CuNa₂Rb₃Sb₂ (R3̄m) | r2SCAN+rVV10 | formation enthalpy: -0.47 eV/atom
RhIn2Sn (P42/mnm), (101) surface | r2SCAN+rVV10 | surface formation energy: 0.72 J/m2
Cs₂MgO₄Ti (Pca2₁), substitutional barium on the cesium site | the study of a defect in HSE06 (with r2SCAN+rVV10's lattice and size correction) | EC − ED of the dopant (HSE06): 0.66 eV | min(ET − EV, EC − ET) for the deepest defect level in HSE06: 0.66 eV
GeSi₁₄Ti₃₃ (F222), neutral titanium vacancy | DFT (r2SCAN) | net moment change per monovacancy (ΔM_vac): 0.01 μ_B
Hf15Te16 (I4mm) | r2SCAN+rVV10 | B0: 50 GPa
Fe2Ga (P4/mmm), (001) surface | DFT (r2SCAN) | surface formation energy: 1.84 J/m2
MgMnS₈Sc₄ (F4̄3m) | DFT (r2SCAN) | formation enthalpy: -1.99 eV/atom
K₂SSe₃ZnZr (Pm) | DD-r2SCANH with spin-orbit coupling | smallest vertical gap relative to the band gap Eg, both from DD-r2SCANH: 0.00 eV
Al₃CrMoSi (Pc) | DFT (PBEsol) | B0: 141 GPa
Bi₂O₄Sr (Pnma) | hybrid DFT (HSE06) | calculated E_gap: 2.55 eV
CaPb₂Sb₂ (R3̄m) | DFT (r2SCAN) | magnetic moment per atom: 0.00 Bohr magnetons per atom
Mn2Si (I4/mmm) | DFT (r2SCAN) | magnetic moment per atom: 0.00 Bohr magnetons per atom